DFT results

- Au1 Nb2 S4 Sn1 [P-3m1]: r²SCAN theoretical electronic band gap 0.00 eV
- Fe1 Ga1 Pd1 Ti1 [F-43m]: r²SCAN ⟨q_Bader⟩(Ti) 1.39 e, ⟨q_Bader⟩(Fe) -0.30 e, ⟨q_Bader⟩(Pd) -1.11 e, ⟨q_Bader⟩(Ga) 0.03 e